Relaxed structures from a DFT study of an Al vacancy near the interface of pseudomorphic Al0.5Ga0.5N on GaN(0001)

They can include metastable forms and reference structures, such as a clean host or a free molecule. Learned potentials proposed many of the starting structures, and made any amorphous part.

A periodic cell (Al39Ga120N160, charge +4, net moment 1 μB), relaxed in r2SCAN:
319
Lattice="12.7344 0 0 0 11.0283 0 0 0 25.6158" pbc="T T T"
N 0.012 1.839 0.723
N 3.187 1.837 0.678
N 6.377 1.839 0.73
N 9.561 1.837 0.682
N 1.597 4.594 0.678
N 4.783 4.596 0.73
N 7.967 4.595 0.689
N 11.155 4.596 0.727
N 0.006 7.355 0.686
N 3.192 7.356 0.732
N 6.373 7.353 0.688
N 9.561 7.355 0.732
N 1.601 10.115 0.725
N 4.78 10.111 0.683
N 7.969 10.112 0.732
N 11.15 10.113 0.681
Ga 4.777 0.918 1.342
Ga 11.148 0.918 1.345
Ga 3.185 3.673 1.342
Ga 9.556 3.673 1.344
Ga 1.594 6.429 1.343
Ga 7.962 6.431 1.345
Ga 0.003 9.19 1.344
Ga 6.37 9.189 1.344
Ga 1.606 0.924 1.358
Ga 7.974 0.924 1.355
Ga 0.015 3.679 1.355
Ga 6.381 3.68 1.355
Ga 4.789 6.437 1.356
Ga 11.157 6.436 1.355
Ga 3.197 9.196 1.355
Ga 9.566 9.196 1.356
N 1.593 0.921 3.308
N 4.772 0.919 3.298
N 7.962 0.922 3.307
N 11.142 0.919 3.301
N 0.003 3.676 3.307
N 3.181 3.674 3.299
N 6.369 3.677 3.306
N 9.55 3.675 3.301
N 1.59 6.43 3.299
N 4.777 6.434 3.307
N 7.957 6.432 3.301
N 11.145 6.433 3.306
N 3.184 9.192 3.306
N 6.365 9.19 3.299
N 9.554 9.193 3.307
N 12.733 9.19 3.299
Ga 3.181 1.839 3.944
Ga 6.363 1.838 3.937
Ga 9.549 1.839 3.943
Ga 12.731 1.838 3.942
Ga 1.59 4.595 3.943
Ga 4.771 4.594 3.938
Ga 7.956 4.596 3.941
Ga 11.14 4.594 3.939
Ga 3.179 7.352 3.937
Ga 6.364 7.354 3.941
Ga 9.547 7.352 3.937
Ga 12.733 7.353 3.939
Ga 1.588 10.11 3.94
Ga 4.773 10.111 3.94
Ga 7.954 10.11 3.937
Ga 11.141 10.111 3.943
N 3.178 1.836 5.898
N 6.36 1.837 5.892
N 9.546 1.835 5.899
N 12.729 1.836 5.9
N 1.587 4.592 5.898
N 4.77 4.592 5.893
N 7.953 4.593 5.895
N 11.139 4.592 5.896
N 3.179 7.35 5.892
N 9.545 7.35 5.891
N 12.73 7.35 5.892
N 6.361 7.351 5.894
N 1.587 10.109 5.896
N 4.771 10.109 5.893
N 7.952 10.108 5.892
N 11.137 10.11 5.897
Ga 1.588 0.917 6.533
Ga 4.773 0.917 6.528
Ga 7.952 0.916 6.527
Ga 11.139 0.918 6.532
Ga 3.182 3.674 6.529
Ga 6.362 3.673 6.53
Ga 9.546 3.675 6.526
Ga 12.732 3.673 6.534
Ga 1.59 6.431 6.527
Ga 4.772 6.43 6.528
Ga 7.955 6.431 6.526
Ga 11.139 6.432 6.524
Ga 3.183 9.187 6.527
Ga 6.363 9.188 6.528
Ga 9.544 9.187 6.524
Ga 12.732 9.187 6.524
N 1.579 0.916 8.499
N 4.763 0.916 8.484
N 7.941 0.916 8.487
N 11.132 0.918 8.497
N 3.175 3.673 8.487
N 6.353 3.67 8.49
N 9.538 3.674 8.484
N 12.726 3.671 8.502
N 1.584 6.429 8.483
N 4.765 6.427 8.486
N 7.946 6.43 8.481
N 11.131 6.43 8.483
N 3.177 9.186 8.484
N 6.353 9.189 8.484
N 9.535 9.186 8.482
N 12.724 9.184 8.479
Ga 3.179 1.837 9.11
Ga 6.348 1.833 9.12
Ga 9.528 1.838 9.102
Ga 12.722 1.833 9.118
Ga 1.59 4.597 9.111
Ga 4.763 4.591 9.12
Ga 7.943 4.594 9.109
Ga 11.124 4.595 9.105
Ga 3.175 7.349 9.112
Ga 9.534 7.347 9.108
Ga 12.725 7.346 9.107
Ga 6.355 7.351 9.111
Ga 1.581 10.095 9.105
Ga 4.765 10.11 9.117
Ga 7.942 10.105 9.113
Ga 11.129 10.096 9.098
N 3.173 1.837 11.077
N 6.336 1.831 11.09
N 9.519 1.838 11.07
N 12.716 1.829 11.129
N 1.591 4.596 11.083
N 4.754 4.585 11.088
N 7.942 4.591 11.069
N 11.119 4.593 11.077
N 3.171 7.346 11.073
N 9.53 7.343 11.071
N 12.723 7.344 11.065
N 6.353 7.352 11.07
N 1.576 10.088 11.067
N 4.761 10.117 11.08
N 7.937 10.104 11.076
N 11.124 10.092 11.062
Ga 11.084 0.889 11.641
Ga 12.723 3.71 11.649
Ga 1.612 0.881 11.656
Ga 4.749 0.916 11.73
Ga 7.926 0.911 11.695
Ga 3.173 3.664 11.722
Ga 6.353 3.673 11.697
Ga 9.524 3.675 11.696
Ga 1.582 6.442 11.704
Ga 4.764 6.431 11.694
Ga 7.937 6.428 11.699
Ga 11.126 6.44 11.687
Ga 3.178 9.181 11.698
Ga 6.345 9.186 11.707
Ga 9.524 9.179 11.686
Ga 12.718 9.176 11.701
N 11.156 6.443 13.649
N 3.206 9.206 13.644
N 9.555 9.203 13.647
N 1.599 0.904 13.663
N 4.682 0.915 13.736
N 7.957 0.935 13.661
N 11.075 0.887 13.682
N 3.131 3.634 13.722
N 0.017 3.695 13.68
N 6.383 3.687 13.659
N 9.503 3.653 13.678
N 1.549 6.415 13.679
N 4.795 6.443 13.653
N 7.91 6.408 13.672
N 6.313 9.175 13.682
N 12.673 9.159 13.661
Ga 12.711 1.814 13.845
Al 9.51 1.842 14.228
Al 1.596 4.611 14.244
Al 7.939 4.595 14.248
Ga 11.107 4.602 14.24
Ga 9.526 7.345 14.242
Al 12.718 7.347 14.246
Al 6.354 7.352 14.244
Al 11.124 10.075 14.223
Al 3.104 1.823 14.293
Ga 6.331 1.84 14.265
Ga 4.772 4.596 14.254
Ga 3.183 7.359 14.259
Ga 1.572 10.064 14.321
Al 4.75 10.105 14.26
Ga 7.934 10.103 14.258
N 9.484 1.826 16.139
N 1.589 4.627 16.149
N 6.341 7.337 16.146
N 11.084 10.044 16.133
N 6.345 1.856 16.236
N 4.822 4.613 16.224
N 7.923 4.564 16.152
N 11.146 4.614 16.215
N 12.666 7.298 16.151
N 3.253 7.352 16.226
N 9.55 7.355 16.211
N 1.614 9.934 16.191
N 4.732 10.097 16.165
N 7.977 10.129 16.229
N 3.013 1.82 16.328
Al 7.893 0.912 16.79
Al 6.374 3.676 16.802
Ga 9.522 3.68 16.811
Al 4.806 6.446 16.789
Ga 7.934 6.418 16.797
Ga 1.606 6.53 16.786
Al 11.103 6.47 16.785
Al 9.505 9.143 16.787
Ga 0.02 9.18 16.767
Al 3.171 9.189 16.767
Ga 6.35 9.179 16.8
Ga 10.801 0.703 16.868
Ga 4.773 0.871 16.855
Ga 3.205 3.812 16.85
Al 0.023 4.075 16.887
N 1.792 1.548 16.995
N 1.804 1.382 18.261
N 8.027 0.944 18.676
N 11.144 0.904 18.714
N 0.046 3.746 18.679
N 6.426 3.702 18.692
N 4.844 6.472 18.684
N 11.168 6.451 18.677
N 3.25 9.215 18.682
N 9.598 9.219 18.676
N 12.693 9.157 18.746
N 4.806 0.902 18.785
N 3.203 3.739 18.774
N 9.53 3.661 18.757
N 1.57 6.437 18.751
N 7.937 6.42 18.756
N 6.35 9.181 18.759
Ga 0.001 1.897 19.252
Al 3.352 1.938 19.328
Al 9.542 1.86 19.349
Al 7.966 4.607 19.343
Ga 3.235 7.329 19.344
Al 12.713 7.317 19.335
Al 6.388 7.367 19.343
Ga 9.553 7.364 19.345
Ga 7.976 10.117 19.341
Al 11.147 10.081 19.349
Ga 6.432 1.859 19.357
Al 1.629 4.636 19.365
Ga 4.851 4.647 19.363
Ga 11.117 4.626 19.364
Ga 1.613 9.809 19.387
Al 4.803 10.109 19.356
N 3.162 1.825 21.175
N 9.541 1.82 21.217
N 0.072 1.853 21.191
N 1.573 4.587 21.226
N 7.943 4.579 21.226
N 6.348 7.338 21.227
N 12.709 7.336 21.217
N 4.759 10.092 21.231
N 11.119 10.097 21.216
N 6.423 1.863 21.3
N 4.829 4.622 21.304
N 11.189 4.615 21.294
N 3.23 7.376 21.291
N 9.597 7.376 21.293
N 1.638 10.133 21.256
N 8.006 10.134 21.29
Al 1.622 0.933 21.841
Ga 4.792 0.915 21.873
Al 7.984 0.922 21.881
Ga 11.157 0.918 21.859
Al 0.025 3.684 21.857
Ga 3.194 3.685 21.876
Al 6.395 3.686 21.886
Ga 9.552 3.676 21.884
Ga 1.595 6.441 21.884
Al 4.802 6.445 21.886
Ga 7.963 6.433 21.881
Al 11.156 6.442 21.882
Al 3.227 9.192 21.885
Ga 6.38 9.187 21.882
Al 9.562 9.196 21.877
Ga 12.715 9.181 21.886
N 1.64 0.943 23.726
N 0.049 3.689 23.74
N 4.751 0.905 23.816
N 8.011 0.943 23.764
N 11.131 0.906 23.803
N 3.161 3.656 23.816
N 6.417 3.701 23.768
N 9.53 3.659 23.825
N 1.567 6.417 23.825
N 7.937 6.417 23.828
N 4.821 6.46 23.768
N 11.191 6.456 23.763
N 3.227 9.216 23.76
N 6.346 9.175 23.828
N 9.601 9.215 23.761
N 12.714 9.175 23.819
Ga 0.022 1.842 24.396
Al 3.191 1.838 24.4
Ga 6.386 1.845 24.4
Al 9.563 1.839 24.404
Al 1.599 4.593 24.4
Ga 4.793 4.601 24.401
Al 7.968 4.598 24.411
Ga 11.162 4.597 24.396
Al 0.007 7.351 24.41
Ga 3.199 7.357 24.405
Al 6.376 7.355 24.411
Ga 9.567 7.358 24.402
Ga 1.609 10.12 24.397
Al 4.785 10.113 24.406
Ga 7.977 10.116 24.403
Al 11.149 10.114 24.404

A periodic cell (Al39Ga120N160, net moment 1 μB), relaxed in r2SCAN:
319
Lattice="12.7344 0 0 0 11.0283 0 0 0 25.6158" pbc="T T T"
N 0.001 1.838 0.726
N 3.179 1.836 0.681
N 6.367 1.839 0.731
N 9.547 1.837 0.685
N 1.589 4.594 0.684
N 4.776 4.596 0.731
N 7.956 4.594 0.686
N 11.143 4.596 0.73
N 3.184 7.353 0.731
N 6.364 7.351 0.686
N 9.551 7.353 0.731
N 12.731 7.351 0.685
N 1.592 10.111 0.726
N 4.772 10.108 0.684
N 7.959 10.11 0.732
N 11.139 10.108 0.684
Ga 4.768 0.916 1.34
Ga 11.136 0.916 1.339
Ga 3.176 3.672 1.339
Ga 9.544 3.673 1.341
Ga 1.585 6.43 1.34
Ga 7.952 6.43 1.341
Ga 6.36 9.187 1.341
Ga 12.728 9.188 1.339
Ga 1.595 0.922 1.351
Ga 7.963 0.922 1.353
Ga 0.004 3.678 1.351
Ga 6.371 3.679 1.354
Ga 4.779 6.436 1.353
Ga 11.146 6.436 1.353
Ga 3.186 9.194 1.351
Ga 9.555 9.193 1.353
N 1.592 0.92 3.305
N 4.772 0.918 3.298
N 7.959 0.92 3.307
N 11.14 0.918 3.298
N 0.001 3.677 3.305
N 3.18 3.675 3.298
N 6.367 3.678 3.307
N 9.548 3.675 3.299
N 1.588 6.432 3.299
N 4.776 6.434 3.306
N 7.956 6.432 3.299
N 11.143 6.434 3.306
N 3.184 9.192 3.305
N 6.364 9.189 3.299
N 9.551 9.191 3.306
N 12.731 9.19 3.297
Ga 3.183 1.839 3.938
Ga 6.365 1.838 3.934
Ga 9.551 1.839 3.937
Ga 12.732 1.838 3.934
Ga 1.591 4.596 3.937
Ga 4.773 4.595 3.934
Ga 7.959 4.596 3.938
Ga 11.141 4.595 3.934
Ga -0.001 7.353 3.937
Ga 3.181 7.352 3.933
Ga 6.367 7.353 3.938
Ga 9.549 7.352 3.934
Ga 1.589 10.109 3.933
Ga 4.774 10.11 3.937
Ga 7.957 10.109 3.934
Ga 11.143 10.11 3.937
N 3.183 1.839 5.893
N 6.366 1.838 5.891
N 9.55 1.839 5.893
N 12.733 1.839 5.891
N 1.591 4.596 5.894
N 4.774 4.596 5.892
N 7.958 4.596 5.893
N 11.141 4.596 5.891
N -0.001 7.353 5.893
N 3.182 7.353 5.891
N 6.367 7.353 5.893
N 9.549 7.352 5.891
N 1.59 10.11 5.891
N 4.774 10.11 5.893
N 7.958 10.11 5.891
N 11.142 10.11 5.893
Ga 1.59 0.919 6.526
Ga 4.774 0.92 6.526
Ga 7.958 0.919 6.525
Ga 11.142 0.92 6.526
Ga 3.183 3.677 6.527
Ga 6.366 3.677 6.525
Ga 9.55 3.677 6.526
Ga 12.732 3.676 6.526
Ga 1.591 6.435 6.525
Ga 4.773 6.434 6.525
Ga 7.958 6.434 6.527
Ga 11.141 6.434 6.526
Ga -0.001 9.191 6.526
Ga 3.181 9.191 6.526
Ga 6.367 9.191 6.525
Ga 9.549 9.191 6.525
N 1.59 0.92 8.484
N 4.774 0.92 8.482
N 7.958 0.919 8.482
N 11.142 0.92 8.482
N 3.183 3.678 8.483
N 6.367 3.678 8.482
N 9.55 3.677 8.481
N 12.732 3.677 8.484
N 1.59 6.436 8.48
N 4.774 6.436 8.483
N 7.958 6.434 8.482
N 11.141 6.434 8.484
N -0.001 9.192 8.481
N 3.181 9.191 8.483
N 6.367 9.191 8.48
N 9.549 9.191 8.483
Ga 3.183 1.84 9.116
Ga 6.367 1.839 9.114
Ga 9.551 1.84 9.114
Ga 12.732 1.838 9.119
Ga 1.59 4.599 9.112
Ga 4.775 4.597 9.115
Ga 7.96 4.597 9.116
Ga 11.14 4.596 9.118
Ga 0 7.354 9.116
Ga 3.181 7.353 9.118
Ga 6.367 7.354 9.115
Ga 9.549 7.353 9.118
Ga 1.589 10.11 9.119
Ga 4.775 10.109 9.112
Ga 7.957 10.109 9.117
Ga 11.142 10.11 9.114
N 3.184 1.841 11.075
N 6.367 1.84 11.072
N 9.552 1.841 11.069
N 12.732 1.838 11.079
N 1.591 4.603 11.066
N 4.775 4.598 11.072
N 7.961 4.597 11.072
N 11.138 4.596 11.075
N 0.001 7.356 11.07
N 3.179 7.353 11.076
N 6.369 7.354 11.07
N 9.547 7.351 11.076
N 1.587 10.111 11.077
N 4.777 10.108 11.065
N 7.955 10.108 11.075
N 11.142 10.11 11.066
Ga 1.59 0.918 11.706
Ga 4.779 0.915 11.7
Ga 7.961 0.92 11.702
Ga 11.137 0.916 11.711
Ga 0 3.681 11.701
Ga 3.18 3.686 11.7
Ga 6.368 3.678 11.703
Ga 9.549 3.676 11.716
Ga 1.588 6.438 11.717
Ga 4.775 6.438 11.704
Ga 7.956 6.433 11.715
Ga 11.143 6.436 11.705
Ga 3.183 9.194 11.707
Ga 6.364 9.19 11.714
Ga 9.551 9.192 11.704
Ga 12.729 9.191 11.718
N 1.623 0.941 13.674
N 4.752 0.897 13.663
N 7.99 0.937 13.655
N 11.107 0.896 13.671
N 0.034 3.701 13.651
N 3.151 3.673 13.663
N 6.397 3.694 13.658
N 9.52 3.657 13.683
N 1.56 6.423 13.685
N 7.926 6.413 13.682
N 4.806 6.456 13.656
N 11.172 6.453 13.657
N 3.216 9.215 13.653
N 6.336 9.172 13.681
N 9.578 9.207 13.657
N 12.696 9.176 13.676
Al 3.19 1.845 14.201
Ga 0.004 1.835 14.266
Ga 6.37 1.837 14.271
Al 9.553 1.836 14.262
Al 1.59 4.602 14.26
Ga 4.776 4.602 14.271
Al 7.959 4.594 14.264
Ga 11.145 4.598 14.276
Ga 3.185 7.363 14.281
Al 6.368 7.353 14.262
Ga 9.55 7.353 14.274
Al 12.731 7.36 14.268
Ga 1.589 10.119 14.311
Al 4.773 10.108 14.26
Ga 7.959 10.11 14.274
Al 11.141 10.108 14.261
N 3.42 1.979 16.072
N 9.497 1.816 16.158
N 6.41 1.853 16.232
N 12.527 1.988 16.167
N 1.558 4.587 16.161
N 4.819 4.626 16.233
N 7.925 4.574 16.16
N 11.155 4.628 16.236
N 6.339 7.333 16.159
N 12.682 7.316 16.162
N 3.229 7.354 16.239
N 9.57 7.37 16.235
N 1.616 9.923 16.2
N 4.749 10.085 16.16
N 7.985 10.124 16.236
N 11.095 10.082 16.159
Ga 4.809 0.879 16.829
Al 7.963 0.914 16.804
Ga 11.103 0.886 16.818
Al -0.001 3.731 16.823
Ga 3.172 3.734 16.831
Al 6.374 3.676 16.8
Ga 9.54 3.666 16.804
Al 4.791 6.441 16.805
Ga 7.95 6.425 16.806
Al 11.133 6.443 16.805
Ga 1.581 6.451 16.804
Al 3.198 9.185 16.815
Ga 6.364 9.179 16.807
Al 9.547 9.188 16.802
Ga 12.715 9.186 16.811
N 7.991 0.935 18.698
N 0.032 3.709 18.706
N 6.402 3.693 18.696
N 4.815 6.452 18.699
N 11.169 6.452 18.7
N 3.228 9.201 18.707
N 9.58 9.208 18.698
N 4.751 0.895 18.772
N 11.096 0.893 18.77
N 3.153 3.67 18.773
N 9.515 3.654 18.766
N 1.558 6.416 18.767
N 7.925 6.412 18.767
N 6.334 9.17 18.769
N 12.687 9.161 18.772
N 1.62 0.935 18.908
Ga 6.382 1.843 19.343
Al 9.539 1.834 19.339
Al 3.208 1.852 19.332
Ga 12.713 1.851 19.319
Al 1.584 4.598 19.347
Ga 4.792 4.605 19.343
Al 7.954 4.591 19.336
Ga 11.139 4.603 19.343
Al 6.364 7.349 19.34
Al 12.723 7.345 19.338
Ga 3.193 7.351 19.341
Ga 9.553 7.356 19.34
Ga 1.592 10.084 19.314
Al 4.77 10.1 19.347
Ga 7.964 10.111 19.341
Al 11.134 10.101 19.342
N 3.156 1.823 21.23
N 9.51 1.817 21.23
N 1.555 4.575 21.235
N 7.921 4.573 21.229
N 6.331 7.331 21.231
N 12.695 7.327 21.23
N 4.74 10.087 21.235
N 11.103 10.087 21.233
N 0.019 1.86 21.298
N 6.399 1.856 21.302
N 4.808 4.613 21.302
N 11.168 4.614 21.302
N 3.215 7.365 21.302
N 9.579 7.37 21.301
N 1.62 10.114 21.299
N 7.988 10.126 21.302
Al 1.592 0.918 21.847
Ga 4.769 0.911 21.872
Al 7.962 0.92 21.873
Ga 11.129 0.912 21.869
Al 0 3.68 21.87
Ga 3.174 3.675 21.872
Al 6.372 3.678 21.873
Ga 9.539 3.669 21.87
Ga 1.58 6.429 21.872
Al 4.78 6.436 21.873
Ga 7.949 6.426 21.87
Al 11.143 6.435 21.872
Al 3.186 9.189 21.869
Ga 6.358 9.183 21.872
Al 9.552 9.191 21.873
Ga 12.723 9.182 21.868
N 1.626 0.939 23.751
N 4.74 0.898 23.828
N 7.993 0.939 23.766
N 11.106 0.898 23.827
N 0.034 3.697 23.764
N 3.148 3.656 23.828
N 6.402 3.696 23.766
N 9.514 3.655 23.828
N 1.556 6.413 23.829
N 7.923 6.412 23.828
N 4.81 6.453 23.766
N 11.176 6.453 23.766
N 3.219 9.209 23.764
N 6.332 9.169 23.829
N 9.584 9.21 23.766
N 12.697 9.169 23.827
Ga 0.005 1.839 24.389
Al 3.177 1.835 24.398
Ga 6.371 1.84 24.397
Al 9.546 1.836 24.404
Al 1.587 4.593 24.403
Ga 4.779 4.597 24.396
Al 7.955 4.593 24.404
Ga 11.146 4.597 24.395
Al 6.363 7.349 24.404
Ga 3.187 7.355 24.396
Ga 9.554 7.354 24.396
Al 12.729 7.35 24.403
Ga 1.595 10.114 24.389
Al 4.771 10.106 24.403
Ga 7.963 10.111 24.397
Al 11.138 10.107 24.402

A periodic cell (Al39Ga120N160, charge +4, net moment 1 μB), relaxed in r2SCAN:
319
Lattice="12.7344 0 0 0 11.0283 0 0 0 25.6158" pbc="T T T"
N 3.173 1.83 0.685
N 6.359 1.832 0.733
N 9.543 1.831 0.694
N 12.733 1.832 0.734
N 1.587 4.585 0.689
N 4.767 4.587 0.734
N 7.95 4.588 0.692
N 11.14 4.589 0.739
N 3.18 7.349 0.738
N 6.358 7.345 0.692
N 9.546 7.347 0.737
N 12.729 7.346 0.692
N 1.588 10.108 0.732
N 4.766 10.105 0.686
N 7.954 10.105 0.739
N 11.137 10.103 0.692
Ga 1.593 0.917 1.371
Ga 4.762 0.91 1.356
Ga 7.956 0.917 1.367
Ga 11.132 0.911 1.356
Ga 0.002 3.673 1.369
Ga 3.172 3.665 1.358
Ga 6.365 3.673 1.367
Ga 9.539 3.668 1.356
Ga 1.581 6.423 1.355
Ga 4.775 6.429 1.366
Ga 7.947 6.425 1.355
Ga 11.143 6.432 1.366
Ga 3.184 9.191 1.367
Ga 6.353 9.182 1.354
Ga 9.55 9.188 1.366
Ga 12.725 9.182 1.355
N 1.591 0.921 3.319
N 4.767 0.919 3.31
N 7.954 0.922 3.315
N 11.139 0.919 3.308
N 0 3.676 3.318
N 3.178 3.672 3.312
N 6.362 3.676 3.316
N 9.545 3.676 3.306
N 1.587 6.43 3.308
N 4.772 6.432 3.315
N 7.953 6.433 3.306
N 11.141 6.435 3.313
N 3.181 9.194 3.316
N 6.359 9.191 3.307
N 9.549 9.192 3.312
N 12.731 9.191 3.308
Ga 6.36 1.837 3.942
Ga 9.548 1.84 3.939
Ga 12.731 1.838 3.944
Ga 1.591 4.596 3.947
Ga 4.769 4.595 3.943
Ga 7.956 4.597 3.939
Ga 11.138 4.597 3.937
Ga 3.179 7.353 3.936
Ga 6.364 7.353 3.94
Ga 9.546 7.353 3.937
Ga 12.732 7.354 3.94
Ga 1.587 10.111 3.944
Ga 4.772 10.112 3.946
Ga 7.954 10.109 3.936
Ga 11.14 10.11 3.94
Ga 3.181 1.839 3.951
N 0.001 1.842 5.909
N 3.182 1.844 5.917
N 6.361 1.841 5.907
N 9.55 1.845 5.897
N 1.594 4.601 5.911
N 4.769 4.6 5.908
N 7.958 4.602 5.897
N 11.14 4.603 5.896
N -0.001 7.36 5.898
N 3.181 7.36 5.896
N 6.366 7.359 5.898
N 9.549 7.359 5.896
N 1.59 10.12 5.909
N 4.774 10.12 5.91
N 7.958 10.114 5.896
N 11.141 10.115 5.898
Ga 1.591 0.927 6.534
Ga 4.772 0.927 6.534
Ga 7.96 0.923 6.514
Ga 11.138 0.923 6.517
Ga 3.182 3.681 6.533
Ga 6.369 3.684 6.515
Ga 9.549 3.684 6.516
Ga 12.728 3.685 6.516
Ga 1.59 6.446 6.518
Ga 4.773 6.444 6.517
Ga 7.959 6.441 6.517
Ga 11.14 6.441 6.518
Ga 3.181 9.195 6.518
Ga 6.37 9.196 6.517
Ga 9.549 9.196 6.519
Ga 12.729 9.196 6.518
N 1.597 0.935 8.529
N 4.768 0.933 8.527
N 7.962 0.928 8.482
N 11.139 0.927 8.483
N 3.183 3.682 8.525
N 6.372 3.69 8.483
N 9.551 3.688 8.48
N 12.728 3.692 8.485
N 7.962 6.446 8.482
N 11.143 6.449 8.487
N 1.59 6.454 8.486
N 4.774 6.451 8.486
N 3.183 9.199 8.488
N 6.372 9.201 8.483
N 9.553 9.202 8.487
N 12.732 9.203 8.484
Ga 3.184 1.851 9.123
Ga 6.384 1.856 9.087
Ga 9.551 1.853 9.092
Ga 12.715 1.858 9.088
Ga 1.577 4.621 9.083
Ga 4.791 4.618 9.087
Ga 7.966 4.611 9.095
Ga 11.134 4.614 9.098
Ga 3.183 7.363 9.105
Ga 6.375 7.364 9.095
Ga 9.55 7.365 9.102
Ga 12.73 7.37 9.103
Ga 1.588 10.104 9.093
Ga 4.779 10.102 9.091
Ga 7.963 10.12 9.1
Ga 11.143 10.119 9.102
N 6.391 1.861 11.063
N 9.553 1.861 11.062
N 12.706 1.867 11.064
N 1.573 4.638 11.056
N 4.797 4.631 11.063
N 7.966 4.613 11.065
N 11.135 4.619 11.071
N 3.182 7.372 11.087
N 6.382 7.367 11.066
N 9.551 7.369 11.075
N 12.731 7.381 11.08
N 1.588 10.103 11.073
N 4.783 10.095 11.068
N 7.964 10.124 11.075
N 11.152 10.125 11.078
N 3.188 1.859 11.281
Ga 1.503 0.893 11.623
Ga 4.865 0.881 11.629
Ga 3.182 3.801 11.623
Ga 7.981 0.932 11.678
Ga 11.12 0.931 11.686
Ga 6.384 3.7 11.674
Ga 9.551 3.695 11.69
Ga 12.721 3.709 11.669
Ga 7.968 6.445 11.691
Ga 1.58 6.471 11.695
Ga 4.791 6.471 11.678
Ga 11.14 6.456 11.687
Ga 3.182 9.204 11.696
Ga 6.389 9.19 11.691
Ga 9.557 9.203 11.685
Ga 12.728 9.204 11.713
Al 3.194 1.87 13.515
N 1.595 0.964 13.644
N 7.993 0.953 13.647
N 0.031 3.728 13.635
N 6.4 3.71 13.648
N 4.767 0.904 13.665
N 11.107 0.917 13.665
N 3.155 3.712 13.658
N 9.525 3.679 13.673
N 1.561 6.442 13.682
N 7.936 6.429 13.672
N 4.81 6.476 13.651
N 11.184 6.486 13.657
N 0.005 9.221 13.726
N 3.205 9.244 13.689
N 6.344 9.186 13.674
N 9.595 9.227 13.655
Ga 6.38 1.859 14.221
Al 9.552 1.862 14.229
Ga 12.721 1.874 14.204
Al 1.583 4.622 14.213
Ga 4.791 4.62 14.217
Al 7.967 4.614 14.238
Ga 11.138 4.629 14.241
Al 0.006 7.387 14.247
Ga 3.185 7.367 14.24
Al 6.383 7.365 14.23
Al 4.791 10.117 14.227
Ga 7.972 10.124 14.242
Al 11.147 10.133 14.245
Ga 9.553 7.372 14.251
Ga 1.615 10.186 14.276
N 9.503 1.841 16.138
N 12.492 2.021 16.126
N 1.541 4.605 16.133
N 7.918 4.577 16.144
N 6.352 7.328 16.137
N 4.767 10.064 16.142
N 6.401 1.861 16.203
N 4.813 4.621 16.201
N 11.156 4.658 16.216
N 3.216 7.369 16.221
N 9.576 7.386 16.222
N 12.707 7.383 16.16
N 7.997 10.138 16.218
N 11.114 10.106 16.16
N 1.671 10.246 16.393
Al 7.998 0.92 16.782
Ga 11.076 0.904 16.793
Al 6.384 3.684 16.793
Ga 9.539 3.691 16.786
Al 12.704 3.761 16.794
Ga 7.969 6.422 16.795
Ga 1.561 6.497 16.808
Al 4.815 6.466 16.783
Al 11.13 6.468 16.787
Al 3.281 9.133 16.835
Ga 6.43 9.139 16.8
Al 9.549 9.193 16.793
Ga 5.073 0.726 16.883
Ga 3.163 4.034 16.871
Ga 12.663 9.196 16.86
N 2.028 0.436 16.999
N 1.905 0.584 18.258
N 4.774 0.868 18.736
N 7.978 0.923 18.671
N 11.08 0.879 18.748
N 3.135 3.627 18.708
N 9.513 3.645 18.748
N 0.028 3.693 18.677
N 6.402 3.678 18.677
N 4.817 6.419 18.671
N 7.927 6.403 18.75
N 11.166 6.449 18.679
N 3.253 9.139 18.699
N 6.341 9.15 18.748
N 9.58 9.207 18.684
N 1.555 6.388 18.754
N 12.668 9.129 18.784
Al 3.245 1.827 19.256
Al 9.49 1.832 19.343
Al 7.954 4.591 19.339
Al 6.372 7.327 19.344
Ga 9.543 7.356 19.348
Ga 6.409 1.85 19.368
Ga 12.442 1.991 19.426
Al 1.564 4.582 19.364
Ga 4.825 4.59 19.361
Ga 11.093 4.634 19.352
Ga 3.208 7.289 19.364
Al 12.708 7.305 19.361
Ga 1.593 9.924 19.355
Al 4.787 10.047 19.371
Ga 7.966 10.097 19.352
Al 11.113 10.08 19.369
N 3.113 1.782 21.119
N 9.503 1.803 21.218
N 1.551 4.555 21.221
N 7.913 4.558 21.218
N 6.321 7.312 21.221
N 12.694 7.31 21.231
N 4.735 10.07 21.227
N 11.095 10.074 21.235
N 0.018 1.842 21.272
N 6.384 1.841 21.293
N 4.792 4.588 21.285
N 11.166 4.598 21.289
N 3.209 7.347 21.296
N 9.574 7.356 21.293
N 1.616 10.11 21.259
N 7.981 10.114 21.293
Al 1.591 0.898 21.857
Ga 4.752 0.893 21.872
Al 7.952 0.902 21.893
Ga 11.093 0.879 21.91
Ga 3.162 3.643 21.871
Al 6.369 3.666 21.89
Ga 9.526 3.659 21.892
Al 12.733 3.69 21.902
Ga 1.577 6.415 21.899
Al 4.777 6.419 21.893
Ga 7.942 6.412 21.887
Al 11.134 6.426 21.893
Al 3.19 9.171 21.887
Ga 6.359 9.162 21.894
Al 9.54 9.173 21.893
Ga 12.706 9.162 21.894
N 1.619 0.93 23.733
N 4.724 0.891 23.807
N 7.985 0.93 23.767
N 11.101 0.891 23.832
N 3.14 3.634 23.806
N 9.509 3.646 23.828
N 0.029 3.683 23.766
N 6.395 3.686 23.764
N 1.552 6.398 23.831
N 4.803 6.439 23.767
N 7.917 6.402 23.827
N 11.172 6.442 23.769
N 3.208 9.199 23.759
N 6.324 9.159 23.829
N 9.579 9.201 23.769
N 12.696 9.16 23.826
Ga 0.002 1.829 24.416
Al 3.169 1.822 24.416
Ga 6.361 1.831 24.412
Al 9.535 1.829 24.427
Al 1.585 4.579 24.421
Ga 4.772 4.583 24.413
Al 7.947 4.585 24.422
Ga 11.138 4.589 24.42
Ga 3.184 7.343 24.418
Al 6.357 7.338 24.422
Ga 9.547 7.344 24.417
Al 12.724 7.337 24.424
Ga 1.591 10.103 24.413
Al 4.763 10.097 24.415
Ga 7.956 10.102 24.419
Al 11.131 10.093 24.425
